Within PBEsol on HSE06 geometries, substitutional Be on the B site paired with substitutional Be on the B site in BN (F-43m) (charge -1, spin 1/2, about C2v symmetry, nucleus: B with 4 N at 1.49 to 1.58 Å, 1.49 Å from the atom with the most spin, mean of 2 alike) is found to have an isotropic ¹¹B hyperfine coupling constant of -8.49 MHz, a dipolar hyperfine coupling T of ¹¹B (A∥ = a_iso + 2T) of 1.04 MHz, a ¹¹B quadrupolar coupling constant C_Q of -0.72 MHz and a Voronoi atomic spin population ρ of 0.000 electrons.